Relaxed structures from a DFT study of the gas-phase ligand exchange TaH3F2 + AlH3 → TaH4F + AlH2F

They can include metastable forms and fragments. Learned potentials proposed many of the starting structures.

A free molecule (1 F, 4 H and 1 Ta atoms, singlet), relaxed in ωB97X-D3(BJ):
6
pbc="F F F"
Ta -0.136 0.057 0.182
F -0.263 1.546 1.28
H -1.228 -1.342 0.426
H 1.09 0.178 -1.038
H 1.314 -0.86 0.562
H -0.776 0.421 -1.413

The reactants' complex (1 Al, 2 F, 6 H and 1 Ta atoms, singlet), relaxed in ωB97X-D3(BJ):
10
pbc="F F F"
Ta -0.112 0.104 1.239
F 0.184 1.703 2.149
F -0.589 -1.327 2.334
H -1.581 0.422 0.349
H 1.486 -0.335 0.687
H 0.301 1.073 -0.362
Al 0.141 -0.13 -1.554
H -0.252 -1.122 -0.228
H -1.127 0.133 -2.459
H 1.549 -0.521 -2.156
